First-principles data

ordered W0.5Mo0.5SSe (Cm, #8), ultrathin sheet, 2L by PBEsol (remark: doubtful) → conduction band minimum below the vacuum level 3.61 eV
ordered CdS0.5Se0.5(11-20) (P3m1, #156), film thickness 8.4 Å by HSE06@PBE → conduction band minimum below the vacuum level 4.00 eV
rhombohedral bismuth selenide, ultrathin sheet, 3L by PBE+D3(BJ) → conduction band minimum below the vacuum level 5.10 eV
GeSi2N4(010) (P2_1/m, #11), film thickness 4.4 Å by LDA → conduction band minimum below the vacuum level 5.50 eV
wurtzite cadmium telluride(11-20), film thickness 11.5 Å by optB88-vdW → conduction band minimum below the vacuum level 4.11 eV [experiment: CdTe (cubic, F-43m): electron affinity 4.28 eV]
BiSbSeTe2 (Cm), (010) surface, 4.2 Å film by PBE → conduction band minimum below the vacuum level 3.56 eV
Na3Cl2Br(110) (I4/mmm, #139), film thickness 5.7 Å by LDA → conduction band minimum below the vacuum level 2.36 eV
TiPBr (P3m1, #156), ultrathin sheet, 3L by r2SCAN+D3(BJ)-ATM (remark: doubtful) → conduction band minimum below the vacuum level 4.14 eV
HfO2, sheet by PBE → conduction band minimum below the vacuum level 3.06 eV
ordered PtS0.25Se1.75 (Pm, #6), ultrathin sheet, 2L by r2SCAN+rVV10 (remark: doubtful) → conduction band minimum below the vacuum level 4.82 eV
HfPtSSe3 (Pm), sheet, 2 layers by HSE06 (remark: doubtful) → conduction band minimum below the vacuum level 4.63 eV
Hf2ZrS6 (C2/m, #12), ultrathin sheet, thickness 1 layer by PBE → conduction band minimum below the vacuum level 5.28 eV